First-principles data

- tetragonal germanium oxide, Si_Ge-V_O pair, lowest-energy configuration for each charge state: r2SCAN (remark: not checked against measurements) lowest principal value of the elastic dipole (positive if it expands the crystal) (charge 0) -15.5 eV, middle principal value of the elastic dipole (positive if it expands the crystal) (charge 0) -1.1 eV, highest principal value of the elastic dipole (positive if it expands the crystal) (charge 0) 4.5 eV
- alpha-aluminium oxide (R-3c), point defect Os_Al, lowest-energy configuration for each charge state: r2SCAN (remark: the supercell may bias an open shell's anisotropy; not checked against measurements) lowest principal value of the elastic dipole (positive if it expands the crystal) (charge 0) 11.7 eV, middle principal value of the elastic dipole (positive if it expands the crystal) (charge 0) 12.7 eV, highest principal value of the elastic dipole (positive if it expands the crystal) (charge 0) 12.7 eV